We ran r2SCAN meta-GGA on murdochite-type Mg6MnO8 and found that its shear elastic modulus is 114 GPa and its Young's modulus is 274 GPa.
We ran DFT (PBEsol) on Nb3Mn3C (niobium manganese carbide) (space group Fd-3m) and found that its shear elastic modulus is 133 GPa and its Young's modulus is 339 GPa.
We ran r2SCAN meta-GGA on intermetallic MgFePt6 (space group P4/mmm) and found that its shear elastic modulus is 89 GPa and its Young's modulus is 236 GPa.
We ran r2SCAN meta-GGA on Li3Pd2H4 (space group C2/m) and found that its shear elastic modulus is 32 GPa and its Young's modulus is 77 GPa.
When Ba3AlO (space group Pm-3m) is calculated with r2SCAN meta-GGA, the shear elastic modulus is 17 GPa and the Young's modulus is 43 GPa.
We ran r2SCAN meta-GGA on Th3OsC3 (thorium osmium carbide) (space group P4/mmm) and found that its shear elastic modulus is 63 GPa and its Young's modulus is 166 GPa.
When RaMg2Sb2 (radium magnesium antimonide) (space group P-3m1) is calculated with r²SCAN+rVV10, the shear elastic modulus is 27 GPa and the Young's modulus is 66 GPa.
When W6Fe7 mu phase is calculated with r2SCAN meta-GGA, the shear elastic modulus is 112 GPa and the Young's modulus is 286 GPa.
When HfVI6 (hafnium vanadium iodide) (space group R3) is calculated with r²SCAN+U, the shear elastic modulus is 7 GPa and the Young's modulus is 16 GPa.
When Y5GeSe4 (space group I4/m) is calculated with r2SCAN meta-GGA, the shear elastic modulus is 47 GPa and the Young's modulus is 117 GPa.
We ran r²SCAN+rVV10 on antimony selenide bromide (space group Pnma) and found that its shear elastic modulus is 10 GPa and its Young's modulus is 26 GPa.
We ran r2SCAN meta-GGA on Rb2VF6 (rubidium vanadium fluoride) (space group I4/mmm) and found that its shear elastic modulus is 8 GPa and its Young's modulus is 22 GPa.
When LiSrRhF6 (lithium strontium rhodium fluoride) (space group P312) is calculated with r2SCAN meta-GGA, the shear elastic modulus is 24 GPa and the Young's modulus is 63 GPa.
We ran r2SCAN meta-GGA on TlAsO2 (space group Pbcm) and found that its shear elastic modulus is 6 GPa and its Young's modulus is 16 GPa.
When Hf4NbSn3 (space group P-31m) is calculated with r2SCAN meta-GGA, the shear elastic modulus is 47 GPa and the Young's modulus is 126 GPa.
When Y3Zr2N4 (yttrium zirconium nitride) (space group C2/m) is calculated with r2SCAN meta-GGA, the shear elastic modulus is 111 GPa and the Young's modulus is 270 GPa.
We ran r²SCAN+U on CuFeO3 (copper iron oxide) (space group R-3) and found that its shear elastic modulus is 92 GPa and its Young's modulus is 241 GPa.
We ran r2SCAN meta-GGA on CsCa(N3)3·H2O (space group P-1) and found that its shear elastic modulus is 9 GPa and its Young's modulus is 23 GPa.
When Ni2GaGe (nickel gallium germanide) (space group P21/m) is calculated with r²SCAN+rVV10, the shear elastic modulus is 60 GPa and the Young's modulus is 159 GPa.
We ran r2SCAN meta-GGA on Na5IO6 (space group C2/m) and found that its shear elastic modulus is 39 GPa and its Young's modulus is 95 GPa.
We ran r²SCAN+U on Cr6O11 (chromium oxide) (space group P-1) and found that its shear elastic modulus is 115 GPa and its Young's modulus is 295 GPa.
We ran r2SCAN meta-GGA on cubic diindium trioxide and found that its shear elastic modulus is 64 GPa and its Young's modulus is 172 GPa. Experimentally, In2O3 (phase not stated) has a Young's modulus of 160.03 GPa (film, 298 K, crystallised by plasma bombardment at -800 V bias, on glass, 30 nm indentation depth, nanoindentation).
We ran DFT (PBEsol) on Nb2Se3 (niobium selenide) (space group P21/m) and found that its shear elastic modulus is 52 GPa and its Young's modulus is 130 GPa.
When Ti4ON3 (space group Pm-3m) is calculated with r2SCAN meta-GGA, the shear elastic modulus is 177 GPa and the Young's modulus is 440 GPa.